Zr4Rh3Co [Pm] | PBEsol | density of states within about 0.4 eV of the Fermi level 0.661 states/eV per atom
TiRh4Zn2Ge [P4/mmm], germanium-site lead (Pb_Ge), 1/4 substitution | SOGGA | density of states within about 0.4 eV of the Fermi level 0.369 states/eV per atom
Pt5Sn [Cmmm] | HSE03 | density of states within about 0.4 eV of the Fermi level 0.652 states/eV per atom
IrNi2Ge [P4/mmm] | PBEsol | density of states within about 0.4 eV of the Fermi level 0.885 states/eV per atom